| compound | method | remark | result |
|---|---|---|---|
| isolated Sb atom adsorbed at the B-type ledge of Pd(111) (triangular microfacet geometry) | transition-state theory on RPBE with PBEsol's prefactor | the same calculation in r2SCAN+rVV10 missed its lab check on barriers; the slab's magnetism may be an artefact; the prefactor is assumed, and may be tenfold off; only a scale, as the barrier is under 3 kT | rate per path of descending the step by exchange (25 °C) 4.1e+11 s⁻¹; rate per path of descending the step by exchange (100 °C) 5.8e+11 s⁻¹; rate per path of descending the step by exchange (250 °C) 8.5e+11 s⁻¹; rate per path of descending the step by exchange (400 °C) 1.1e+12 s⁻¹ |
| isolated Ir atom adsorbed at the B-type ledge of Ag(111) (triangular microfacet geometry) | transition-state theory on r2SCAN+rVV10 | this method missed its lab check on barriers; the adatom is metastable, as it's lower once it enters or rearranges the surface; functionals disagree on its spin; the prefactor is assumed, and may be tenfold off; only a scale, as the barrier is under 3 kT | rate per path of descending the step by exchange (25 °C) 1.2e+12 s⁻¹; rate per path of descending the step by exchange (100 °C) 1.2e+12 s⁻¹; rate per path of descending the step by exchange (250 °C) 1.2e+12 s⁻¹; rate per path of descending the step by exchange (400 °C) 1.2e+12 s⁻¹ |
| isolated Pt atom adsorbed at the B-type ledge of Co(0001) (triangular microfacet geometry) | transition-state theory on RPBE | the same calculation in r2SCAN+rVV10 missed its lab check on barriers; the adatom is metastable, as it's lower once it enters or rearranges the surface; the prefactor is assumed, and may be tenfold off | rate per path of descending the step by exchange (25 °C) 1.6e+10 s⁻¹; rate per path of descending the step by exchange (100 °C) 4.1e+10 s⁻¹ |
| isolated Pd atom adsorbed at the B-type ledge of Pt(111) (triangular microfacet geometry) | transition-state theory on r2SCAN+rVV10 with PBEsol's prefactor | this method missed its lab check on barriers; the slab's magnetism may be an artefact; the prefactor is assumed, and may be tenfold off | rate per path of descending the step by exchange (25 °C) 0.027 s⁻¹; rate per path of descending the step by exchange (100 °C) 16 s⁻¹; rate per path of descending the step by exchange (250 °C) 25000 s⁻¹; rate per path of descending the step by exchange (400 °C) 1.5e+06 s⁻¹ |
| isolated Pt atom adsorbed at the B-type ledge of Rh(111) (triangular microfacet geometry) | transition-state theory on PBEsol | the same calculation in r2SCAN+rVV10 missed its lab check on barriers; the prefactor is assumed, and may be tenfold off | rate per path of descending the step by exchange (25 °C) 30000 s⁻¹; rate per path of descending the step by exchange (100 °C) 1.1e+06 s⁻¹; rate per path of descending the step by exchange (250 °C) 6.2e+07 s⁻¹; rate per path of descending the step by exchange (400 °C) 5.9e+08 s⁻¹ |